Simulation summary

formula	space group	functional	formation energy from the elements [eV/atom]
monoclinic La2 Nb12 O37 W3	No. 12	r²SCAN	-2.80
orthorhombic Lu1 Te3	No. 63	r2SCAN+rVV10	-0.94
trigonal N2 Os1 Tc3	No. 156	r²SCAN	0.03
monoclinic Al4 Li2 N8 Nb1 V1	No. 4	r²SCAN	-1.32
rhombohedral Al2 Ba2 Ca1 O6	No. 166	r²SCAN	-3.20
trigonal As1 Ga3 Se2 Si1 Te1	No. 156	vdW-DF3-opt2	-0.34
rhombohedral Hf1 Mg2 N4 Ti1	No. 166	PBEsol	-1.47
monoclinic Co5 Ge5 Li3 Sc1 Ti1 V3	No. 8	r2SCAN+rVV10	-0.43
Ba2RuC18H18Cl6	P-3	r2SCAN+rVV10	-0.50
orthorhombic Be5 Si3	No. 63	r²SCAN	0.31
orthorhombic Hf2 Mg1 N4 Y1	No. 74	r²SCAN	-1.81
Ga3AsS3	Cm	r2SCAN+rVV10	-0.68
cubic Bi7 Sc8 Se1	No. 225	r²SCAN	-0.95
rhombohedral Ag1 Bi2 S3 Se2 Sn1 Tl1	No. 160	r2SCAN+rVV10	-0.41
Pb3In2S6	C2/m	r²SCAN	-0.64
orthorhombic In1 P1 Si2	No. 25	r2SCAN+rVV10	-0.12
cubic Ba2 Hg1 O6 Te1	No. 225	r²SCAN	-1.92
Ge4Se3S	P-1	r2SCAN+D4	-0.23
LaIr3B2	P6/mmm	HSE06	-0.79
hexagonal C4 Pt1 W5	No. 187	r²SCAN	-0.10
hexagonal Be1 Ge1 Hf1	No. 187	PBEsol	-0.59
YAlTeO6	P312	r²SCAN	-2.60
rhombohedral Ag1 In1 S2	No. 166	r²SCAN	-0.53
NF3	P213	rev-vdW-DF2	-0.53